With r2SCAN+rVV10, we obtain for a Cu interstitial defect in InTmBa₂Se₅ (Cmc2₁, no. 36) (remark: 4f moments left out) a binding energy (BE) of one additional Cu atom of -1.48 eV, a ΔV on adding one Cu atom of 15.9 Å^3 and a change in total magnetic moment of the cell on adding one Cu atom of 0.00 Bohr magnetons.
Calculations on the (013) surface of BPS4 (I222) with r2SCAN+rVV10 yield a γ_surf of 0.14 J/m².
Calculations on the (110) surface of Hf4TlN2 (Cmcm) with r²SCAN yield a γ_surf of 1.57 J/m².
Calculations on Ag24AuP7Te32 (P1) with r2SCAN+rVV10 yield an atomic volume of 28.7 Å³/atom.
With r²SCAN, we obtain for Zn₁₅Au₂Nd₂ (R3̄m, no. 166) an atomic volume of 16.3 Å³/atom.
With r2SCAN, with a core hole, we obtain for ScInS3 (I41/amd) (element: In) a site-averaged indium 3d5/2 XPS binding energy calculated with a core hole of 443.80 eV and a range of In 3d5/2 core-level binding energies across sites of 0.46 eV.
Calculations on the (001) surface plane of Cu₂La₃ (I4/mmm, no. 139) with r²SCAN yield a work function φ of 2.99 eV.
Calculations on InCu₂Sr₂ (R3̄m, no. 166) with r2SCAN+rVV10 yield a ρ of 4.58 g/cm³, a decomposition energy (negative if stable) of 105 meV atom⁻¹, an energy of cohesion of 3.12 eV per atom and a Fermi-level density of states of 0.58 per eV per atom.
Calculations on chalcopyrite CdGeP2 (I-42d) with HSE yield a valence band complexity factor Nv*K* from HSE06 of 1.0, a hole mass mh along the lowest-mass direction with the HSE06 hybrid functional of 0.22 mₑ, a largest principal hole effective mass (HSE06) of 0.45 mₑ, a smallest HSE06 direct gap between the top two valence bands near the band edge of 0.14 eV, an assured hole complexity factor calculated with the HSE06 hybrid functional of 1.0 and an assured hole DOS mass mdh calculated with the HSE06 hybrid functional of 0.34 mₑ.
Calculations on In₃HgSr₂ (P3m1, no. 156) with r²SCAN yield an elastic shear modulus of 26 GPa and a Young's modulus of 63 GPa.
With r2SCAN+U, we obtain for NiUO4 (Imma) a Li insertion capacity of 73 mAh/g.
With HSE06+D3, we obtain for Cs2NbSeBr5 (I4mm) a heat of formation of -1.44 eV per atom.
Calculations on the (111) surface plane of GaNi₉Sr₂ (Cmmm, no. 65) with r²SCAN yield a γ_surf of 1.52 J/m².
Calculations on TiSc₅N₆ (C2/m, no. 12) with r²SCAN yield an atomic volume of 11.0 Å³/atom.
With r²SCAN, we obtain for Nb₁₆N (P4/mmm, no. 123) (no spin) a ρ of 8.41 g/cm³, an energy of cohesion of 6.48 eV per atom and a Fermi-level density of states of 1.174 per eV per atom.
Calculations on CrGaTe₃ (R3̄, no. 148) with r2SCAN+rVV10 (remark: the magnetic order is undecided) yield a maximum local moment m_max of 3.16 Bohr magnetons, a magnetization of 0.24 T, an abs((N_↑ − N_↓)/(N_↑ + N_↓)) at EF of 91 % and an energy of the lowest non-ferromagnetic order relative to the ferromagnetic state of 2 meV per magnetic atom.
With r²SCAN, we obtain for Al₃Sr₃Ge₂SbO₁₄ (P321, no. 150) a heat of formation of -2.77 eV per atom.
With r2SCAN0, we obtain for NaBa₇Sr₈O₃₂ (P1, no. 1) (remark: the magnetic order is undecided) a magnetic moment of 0.02 μB per atom.
Calculations on In₂Y₆N (Fm3̄m, no. 225) with r²SCAN (remark: the magnetic order is undecided) yield a maximum local moment m_max of 0.03 Bohr magnetons, a magnetization of 0.03 T and an abs((N_↑ − N_↓)/(N_↑ + N_↓)) at EF of 15 %.
Calculations on ferroelectric LiTaO3 (R3c) with the study of doping limits (r2SCAN, against HSE06's band edges) yield an n-type doping limit below the conduction band minimum of 0.33 eV and an E_pin(p-type) − E_VBM of 2.07 eV.
Calculations on the (131̄) surface plane of FeSr₄O₆ (C2/c, no. 15) with r²SCAN yield a γ_surf of 0.89 J/m².
Calculations on In₂CuAsS₂ (I4̄m2, no. 119) with QSGW with the vertex yield a QP energy gap at the vertex-corrected QSGW level of 0.75 eV and a lowest direct QP bandgap (QSGW incl. vertex correction) of 0.75 eV.
Calculations on BiIn₇K₂ (P4mm, no. 99) with r2SCAN+rVV10 yield an atomic volume of 31.1 Å³/atom.
Calculations on bismuthinite (Bi2S3) (Pnma) with r2SCAN+rVV10 yield a heat of formation of -0.44 eV per atom. In the lab, Bi2S3 (Pnma) shows a formation enthalpy of -143 kJ/mol (298 K).